{"formula": "ZnCdMgO3", "sg": "No. 44", "case": "[100] axis strained uniaxially by +3%", "xc": "GGA-PBE", "lattice constant a [angstrom]": 3.474, "lattice parameter b [angstrom]": 3.407, "cell parameter along the c axis [angstrom]": 14.01, "theoretical density [g/cm3]": 5.011, "mean nearest-neighbor separation [angstrom]": 2.045, "minimum distance from O to its nearest neighbors [angstrom]": 1.999}
{"formula": "Zn5HgTe6", "sg": "No. 6", "xc": "PET-OMat-S (machine-learned potential)", "cell volume per atom [Å^3/atom]": 31}